Within r²SCAN, the (10-10) surface of Ti3InN2 (P63/mmc, No. 194) (remark: on (10−10), with the saddle 0.02 eV below the gas) is found to have a r2SCAN activation energy for NH3 dissociation from the gas phase of 0.00 eV.

The (001) surface of TaP (I41md, No. 109) was studied in r²SCAN (remark: on the Ta side of (001), with the saddle 1.02 eV below the gas), where its r2SCAN activation energy for NH3 dissociation from the gas phase equals 0.00 eV.

Within r²SCAN, the (0001) surface of Ti3NbIn2N2 (P3m1) (remark: on the Ti side of (0001), with the saddle 0.46 eV below the gas) is found to have a r2SCAN activation energy for NH3 dissociation from the gas phase of 0.00 eV.

Within r²SCAN, the (131) surface of Dy6TlS4 (C2/m, No. 12) (remark: on (131), with the saddle 0.15 eV below the gas) is found to have a r2SCAN activation energy for NH3 dissociation from the gas phase of 0.00 eV.

The (211) surface of Sc3Si2 (P4/mbm, No. 127) was studied in r²SCAN (remark: on (211), with the saddle 0.88 eV below the gas), where its r2SCAN activation energy for NH3 dissociation from the gas phase equals 0.00 eV.

Within r²SCAN, the (001) surface of Ba2KO (Cmme, No. 67) (remark: on (001), next to Ba) is found to have a r2SCAN activation energy for NH3 dissociation from the gas phase of 0.53 eV, an activation barrier E_a for NH3(ads) dissociation calculated with the r2SCAN functional of 1.05 eV and a DFT-r2SCAN transition-state energy for bond cleavage in NH3 of 0.532 eV.

The (103) surface of LaCu2Ge2 (I4/mmm) was studied in r²SCAN (remark: on (103), N next to La, H to Ge and La), where its r2SCAN activation energy for NH3 dissociation from the gas phase equals 0.53 eV, its activation barrier E_a for NH3(ads) dissociation calculated with the r2SCAN functional equals 1.36 eV and its DFT-r2SCAN transition-state energy for bond cleavage in NH3 equals 0.528 eV.

The (031) surface of ScO (Pmmn, No. 59) was studied in r²SCAN (remark: on (031), with the saddle 0.53 eV below the gas), where its r2SCAN activation energy for NH3 dissociation from the gas phase equals 0.00 eV.

Within r²SCAN, the (112) surface of PbMgTh (I4/mmm, No. 139) (remark: on (112), with the saddle 0.07 eV below the gas) is found to have a r2SCAN activation energy for NH3 dissociation from the gas phase of 0.00 eV.

The (001) surface of Pb3O2Br2 (C2/m, No. 12) was studied in r²SCAN (remark: on (001), N next to Pb, H to O), where its r2SCAN activation energy for NH3 dissociation from the gas phase equals 1.07 eV, its activation barrier E_a for NH3(ads) dissociation calculated with the r2SCAN functional equals 1.36 eV, its DFT-r2SCAN transition-state energy for bond cleavage in NH3 equals 1.066 eV and its E_FS(NH3 dissociation, adjacent fragments, r²SCAN) equals 1.05 eV.

The (001) surface of ZnHfGe2 (P4/nmm, No. 129) was studied in r²SCAN (remark: on the Ge side of (001), N next to Hf, H to Ge and Hf), where its r2SCAN activation energy for NH3 dissociation from the gas phase equals 0.88 eV, its activation barrier E_a for NH3(ads) dissociation calculated with the r2SCAN functional equals 1.57 eV and its DFT-r2SCAN transition-state energy for bond cleavage in NH3 equals 0.882 eV.